{"compound": "diamond cubic silicon", "system": "(C_Si–Cl_i) defect complex, net spin 1 μB at charge 0 and 0 μB at charge -1, in a metastable form at charge 0", "method": "DD-r²SCAN", "remark": "it has rearranged away from the named sites", "offset ΔQ of the potential energy curve minima for charge states 0 and -1 [amu^½ Å]": 2.73, "largest single-atom relaxation between charge states 0 and -1 [angstrom]": 0.40}
{"compound": "baddeleyite (zirconia)", "system": "point defect Cu_Zr, net spin 3 μB at charge +2 and 2 μB at charge +1", "method": "DD-r²SCAN", "remark": "the same atoms are lower as another defect; the spin is unsure", "offset ΔQ of the potential energy curve minima for charge states +2 and +1 [amu^½ Å]": 2.67, "largest single-atom relaxation between charge states +2 and +1 [angstrom]": 0.16}
{"compound": "monoclinic hafnium oxide", "system": "(Nb_Hf–H_i) defect complex, net spin 1 μB at charge -1 and 2 μB at charge -2, in a metastable form at charge -1", "method": "r²SCAN", "remark": "the pair isn't bound at some charges", "offset ΔQ of the potential energy curve minima for charge states -1 and -2 [amu^½ Å]": 1.60, "largest single-atom relaxation between charge states -1 and -2 [angstrom]": 0.13}
{"compound": "α-quartz silica", "space_group": "P3221, No. 154", "system": "(Sn_Si–v_Si) defect complex, net spin 1 μB at charge -1 and 0 μB at charge -2, in a metastable form at charge -2", "method": "HISS", "remark": "the same atoms are lower as another defect; it has rearranged away from the named sites", "offset ΔQ of the potential energy curve minima for charge states -1 and -2 [amu^½ Å]": 9.66, "largest single-atom relaxation between charge states -1 and -2 [angstrom]": 0.77}
{"compound": "α-Al2O3", "space_group": "R-3c", "system": "interstitial N, net spin 1 μB at charge +2 and 2 μB at charge +1", "method": "HSE06", "remark": "the same atoms are lower as another defect", "offset ΔQ of the potential energy curve minima for charge states +2 and +1 [amu^½ Å]": 3.73, "largest single-atom relaxation between charge states +2 and +1 [angstrom]": 0.61}
{"compound": "alpha-gallium nitride", "system": "(Cd_Ga–Cd_Ga) defect complex, net spin 1 μB at charge -1 and 0 μB at charge -2", "method": "HISS", "remark": "the pair isn't bound at some charges", "offset ΔQ of the potential energy curve minima for charge states -1 and -2 [amu^½ Å]": 1.61, "largest single-atom relaxation between charge states -1 and -2 [angstrom]": 0.08}
{"compound": "ordered Hf0.5Zr0.5O2", "space_group": "Pc, No. 7", "system": "point defect Ti_Hf, net spin 2 μB at charge +2 and 1 μB at charge +1", "method": "r²SCAN", "remark": "the same atoms are lower as another defect; one charge would lose its carrier to a band", "offset ΔQ of the potential energy curve minima for charge states +2 and +1 [amu^½ Å]": 2.32, "largest single-atom relaxation between charge states +2 and +1 [angstrom]": 0.15}
{"compound": "4H-silicon carbide", "space_group": "P63mc, No. 186", "system": "(P_Si–v_Si) defect complex, on the hexagonal site of Si and the quasi-cubic site of Si, net spin 3 μB at charge 0 and 2 μB at charge -1, in a metastable form at charge 0", "method": "r²SCAN", "offset ΔQ of the potential energy curve minima for charge states 0 and -1 [amu^½ Å]": 0.64, "largest single-atom relaxation between charge states 0 and -1 [angstrom]": 0.07}